DFT results

Formula, Symmetry, Case, Functional, Remark, Result
diamond cubic Si, Fd-3m, "C on Si's site next to interstitial N, charge 0, spin 1/2, about C1 symmetry, nucleus: Si with 4 Si at 2.35 to 2.37 Å, 5.09 Å from the atom with the most spin", HSE06, the isotropic part lacks core polarization, isotropic HFCC of ²⁹Si -34.1 MHz; ²⁹Si anisotropic hyperfine parameter b (with A∥ = a + 2b) -2.03 MHz
SiH₃F adspecies on the Si termination of NbSi₂(101̄2), -, -, r2SCAN+rVV10//rev-vdW-DF2, "the same calculation in rev-vdW-DF2 missed its lab check; some starts fell apart, so it may be short-lived", "adsorption energy E_ads (negative = bound) -1.09 eV; ΔE_form with HF, SiH₄ and H₂ gases as the energy reference -2.24 eV"